{"compound": "NbVO5", "space_group": "Cm, no. 8", "system": "(001) biaxial strain, ε = -1.6%", "method": "PBEsol", "strain energy [meV/atom]": 7.335, "mean in-plane stress (negative in compression) [GPa]": -5.367}
{"compound": "Ge2STe", "space_group": "Pm, no. 6", "method": "PBE", "minimum first-shell coordination distance d_min of Ge [Å]": 2.436, "distance from Ge to its farthest first-shell neighbor [Å]": 2.546}